La-doped monoclinic Hf0.5Zr0.5O2 (P21/c) with La on 6.25% of cation sites and charge-compensating vacancies on 1.56% of O sites, on a (001) polar-phase template at -1% epitaxial strain, in its own energetically favored orientation, one Hf15Zr15La2O63 quasirandom configuration
functional: DFT (LDA)
remark: not checked against measurements
energy relative to the polar orthorhombic Pca2_1 film: -8.0 meV per formula unit

Si-alloyed polar Pca2₁ HfO2 with Si on 6.25% of cation sites, on a (001) polar-phase template at -2% epitaxial strain, in its own energetically favored orientation, one Hf30Si2O64 quasirandom configuration
functional: r2SCAN+rVV10
remark: not checked against measurements
energy relative to the polar orthorhombic Pca2_1 film: 0.0 meV per formula unit

Pca2₁ HfO2 with 3.12% Ca on cation sites, compensated by vacancies on 1.56% of O sites, on a (001) polar-phase template at +1% epitaxial strain, in its own energetically favored orientation, one Hf31CaO63 quasirandom configuration
functional: HSE06 on r2SCAN+rVV10 geometries
remark: not checked against measurements
energy relative to the polar orthorhombic Pca2_1 film: -2.6 meV per formula unit

antipolar orthorhombic Pbca ZrO2 with a silicon cation fraction of 6.25%, on a (001) polar-phase template at -1% epitaxial strain, in its own energetically favored orientation, one Zr30Si2O64 quasirandom configuration
functional: r2SCAN+rVV10
remark: not checked against measurements
energy relative to the polar orthorhombic Pca2_1 film: 16.8 meV per formula unit

antipolar orthorhombic Pbca ZrO2 with a germanium cation fraction of 6.25%, on a (111) polar-phase template at +2% epitaxial strain, in its own energetically favored orientation, one Zr30Ge2O64 quasirandom configuration
functional: DFT (LDA)
remark: not checked against measurements; the polar phase is strongly distorted
energy relative to the polar orthorhombic Pca2_1 film: 32.1 meV per formula unit

Hf0.5Zr0.5O2 (Pca2₁), on a (001) polar-phase template at -2% epitaxial strain, in its own energetically favored orientation, one Hf16Zr16O64 quasirandom configuration
functional: r2SCAN+rVV10
remark: not checked against measurements
energy relative to the polar orthorhombic Pca2_1 film: -23.7 meV per formula unit

antipolar Pbca phase of HfO2 with Sr substituted on 3.12% of the cation sites and 1.56% of the O sites vacant for charge compensation, on a (001) polar-phase template at +3% epitaxial strain, in its own energetically favored orientation, one Hf31SrO63 quasirandom configuration
functional: HSE06 on r2SCAN+rVV10 geometries
remark: not checked against measurements
energy relative to the polar orthorhombic Pca2_1 film: -24.0 meV per formula unit

m-HfO2 (P21/c), in-plane lattice fixed to the polar phase's (011) plane at +1% biaxial strain, most stable orientation of this phase
functional: DFT (r2SCAN)
remark: not checked against measurements
energy relative to the polar orthorhombic Pca2_1 film: 61.5 meV per formula unit

polar orthorhombic (Pca21) ZrO2 with Sc on 6.25% of the cation sites and compensating vacancies on 1.56% of the O sites, clamped to the polar phase's (111) plane at +3% biaxial strain, in its own lowest orientation, one quasi-random Zr30Sc2O63 cell
functional: DFT (LDA)
remark: not checked against measurements; the polar phase is strongly distorted; the best-oriented polar phase is strongly distorted
energy relative to the polar orthorhombic Pca2_1 film: 0.0 meV per formula unit

monoclinic (P21/c) Hf0.5Zr0.5O2 with Sc on 6.25% of the cation sites and compensating vacancies on 1.56% of the O sites, clamped to the polar phase's (001) plane at +3% biaxial strain, in its own lowest orientation, one quasi-random Hf15Zr15Sc2O63 cell
functional: HSE06 on r2SCAN+rVV10 geometries
remark: not checked against measurements
energy relative to the polar orthorhombic Pca2_1 film: -125.9 meV per formula unit

ZrO2 (Pca2₁), in-plane lattice fixed to the polar phase's (111) plane at +2% biaxial strain, most stable orientation of this phase
functional: HSE06 on r2SCAN+rVV10 geometries
remark: not checked against measurements
energy relative to the polar orthorhombic Pca2_1 film: 0.0 meV per formula unit

Ce-alloyed polar Pca2₁ Hf0.5Zr0.5O2 with Ce on 6.25% of cation sites, on a (001) polar-phase template at 0% epitaxial strain, in its own energetically favored orientation, one Hf15Zr15Ce2O64 quasirandom configuration
functional: HSE06 on r2SCAN+rVV10 geometries
remark: not checked against measurements
energy relative to the polar orthorhombic Pca2_1 film: 0.0 meV per formula unit